DFT results

ordered Hf0.5Zr0.5 [P-6m2], -1% biaxial strain in the (0001) plane | revPBE | density of states within about 0.2 eV of the Fermi level 0.912 states/eV per atom | mean Fermi velocity 3.094 10⁵ m/s | energy relative to the unstrained cell 2.843 meV/atom | mean in-plane stress, positive in tension -1.816 GPa
TaFeLaKO6 [F-43m] | SCAN (remark: doubtful: the cells may be in different spin or electronic states, so their differences needn't come from the stated change) | density of states within about 0.2 eV of the Fermi level 0.636 states/eV per atom | spin polarisation near the Fermi level -44.45 % | largest spin moment on one atom 1.934 μB
W4NbTaTi2 [P2/m] | rev-vdW-DF2 | density of states within about 0.2 eV of the Fermi level 1.162 states/eV per atom
MnCoAs2 [Pmn21], at 16 GPa | GGA-PBEsol | density of states within about 0.2 eV of the Fermi level 0.742 states/eV per atom | spin polarisation near the Fermi level -52.91 % | largest spin moment on one atom 0.936 μB